Simulation summary

Mg6GaSn [P4/mmm], neutral Mg vacancy (next to 4 Ga and 8 Mg), 32-atom cell by r²SCAN => average outward relaxation of the first-neighbor shell around the defect -0.052 Å, largest displacement magnitude among host-lattice atoms 0.150 Å
HfO5W [#12], neutral O vacancy defect (next to 2 Hf and 1 W), supercell size: 28 atoms by r²SCAN => average outward relaxation of the first-neighbor shell around the defect 0.041 Å, largest displacement magnitude among host-lattice atoms 0.305 Å
BiPd14Zr [#123], neutral Pd vacancy defect (site 4 of 5), supercell size: 32 atoms by r²SCAN => average outward relaxation of the first-neighbor shell around the defect -0.044 Å, largest displacement magnitude among host-lattice atoms 0.105 Å
ordered In0.375Ga0.625As [#160], neutral As vacancy defect (site 6 of 8), supercell size: 48 atoms by r²SCAN (remark: doubtful: the cells may differ in a second way, such as a distortion that only some of them made, so their differences needn't come from the stated change) => average outward relaxation of the first-neighbor shell around the defect -0.098 Å, largest displacement magnitude among host-lattice atoms 0.659 Å
Ga4MgRh2 [#136], neutral Ga vacancy defect, supercell size: 28 atoms by r²SCAN => average outward relaxation of the first-neighbor shell around the defect 0.076 Å, largest displacement magnitude among host-lattice atoms 0.229 Å
BaPd6Si4 [#187], neutral Si-on-Pd antisite defect (11-fold site), supercell size: 33 atoms by r²SCAN => average outward relaxation of the first-neighbor shell around the defect 0.024 Å, largest displacement magnitude among host-lattice atoms 0.057 Å
ordered ScSe0.5S0.5 [#194], neutral Se vacancy defect, supercell size: 32 atoms by r²SCAN => average outward relaxation of the first-neighbor shell around the defect 0.018 Å, largest displacement magnitude among host-lattice atoms 0.034 Å
MgPb3S3Se [R3m], neutral Pb vacancy (site 2 of 3), 32-atom cell by r²SCAN => average outward relaxation of the first-neighbor shell around the defect 0.059 Å, largest displacement magnitude among host-lattice atoms 0.108 Å
As2CoHfY [#186], neutral As-on-Co antisite defect, supercell size: 30 atoms by r²SCAN => average outward relaxation of the first-neighbor shell around the defect 0.045 Å, largest displacement magnitude among host-lattice atoms 0.325 Å
MoNi2Ti3 [#123], neutral Ti vacancy defect (next to 4 Mo, 4 Ni and 6 Ti), supercell size: 24 atoms by r²SCAN => average outward relaxation of the first-neighbor shell around the defect 0.003 Å, largest displacement magnitude among host-lattice atoms 0.546 Å
Ga2NiRhSr [#119], neutral Sr-on-Rh antisite defect, supercell size: 25 atoms by r²SCAN => average outward relaxation of the first-neighbor shell around the defect 0.312 Å, largest displacement magnitude among host-lattice atoms 0.317 Å
Ge2Ni3Zr [#194], neutral Zr vacancy defect, supercell size: 36 atoms by r²SCAN => average outward relaxation of the first-neighbor shell around the defect -0.044 Å, largest displacement magnitude among host-lattice atoms 0.207 Å
NbNiCuAl [F-43m], neutral Nb vacancy, 32-atom cell by r²SCAN => average outward relaxation of the first-neighbor shell around the defect -0.423 Å, largest displacement magnitude among host-lattice atoms 0.961 Å
ordered CdS0.5Te0.5 [#8], neutral S-on-Te antisite defect (site 1 of 2), supercell size: 32 atoms by r²SCAN => average outward relaxation of the first-neighbor shell around the defect -0.199 Å, largest displacement magnitude among host-lattice atoms 0.267 Å
Ge4IrPt3 [#6], neutral Pt vacancy defect (site 2 of 3), supercell size: 32 atoms by r²SCAN => average outward relaxation of the first-neighbor shell around the defect -0.068 Å, largest displacement magnitude among host-lattice atoms 0.159 Å
Al2As7Ga5 [#119], neutral As vacancy defect (site 1 of 4), supercell size: 28 atoms by PBEsol => average outward relaxation of the first-neighbor shell around the defect -0.169 Å, largest displacement magnitude among host-lattice atoms 1.018 Å
Fe3Ta2Ti [#123], neutral Ti vacancy defect, supercell size: 24 atoms by r²SCAN (remark: doubtful) => average outward relaxation of the first-neighbor shell around the defect -0.042 Å, largest displacement magnitude among host-lattice atoms 0.044 Å
Ba2CaIn2Sb4 [C2/m], neutral Sb vacancy (7-fold site), 36-atom cell by r²SCAN => average outward relaxation of the first-neighbor shell around the defect -0.148 Å, largest displacement magnitude among host-lattice atoms 0.582 Å
Bi3In12Sn [#123], neutral In vacancy defect (site 1 of 5), supercell size: 32 atoms by PBEsol => average outward relaxation of the first-neighbor shell around the defect -0.093 Å, largest displacement magnitude among host-lattice atoms 0.239 Å
CoV15 [#65], neutral vanadium vacancy defect (site 2 of 7), supercell size: 32 atoms by r²SCAN => average outward relaxation of the first-neighbor shell around the defect -0.090 Å, largest displacement magnitude among host-lattice atoms 0.104 Å
Br2Cl4Tl2W [#12], neutral Br vacancy defect, supercell size: 36 atoms by r²SCAN => average outward relaxation of the first-neighbor shell around the defect 0.265 Å, largest displacement magnitude among host-lattice atoms 0.266 Å
Hf5N5Zr [#12], neutral Hf vacancy defect (site 3 of 3), supercell size: 33 atoms by r²SCAN => average outward relaxation of the first-neighbor shell around the defect 0.090 Å, largest displacement magnitude among host-lattice atoms 0.125 Å
GaZnZr4 [#124], neutral Zn-on-Zr antisite defect, supercell size: 24 atoms by r²SCAN => average outward relaxation of the first-neighbor shell around the defect 0.002 Å, largest displacement magnitude among host-lattice atoms 0.056 Å
YBiO2F2 [P-4m2], neutral Y-on-Bi antisite, 24-atom cell by r²SCAN => average outward relaxation of the first-neighbor shell around the defect -0.071 Å, largest displacement magnitude among host-lattice atoms 0.124 Å